DFT results

Si [Ia-3] by SCC-DFTB (tight binding) -> lowest zone-centre optic mode frequency (negative when imaginary) 170.6 1/cm
Ti2Si3C5 [R3m, #160] by DFT-PBEsol -> direction-averaged hole mass m_h (harmonic mean) 1.462 mₑ